Be₄SiC₃N₈ [C2]
functional: PET-OMAD-S+D3(BJ) (machine-learned potential)
V/N: 7 Å³/atom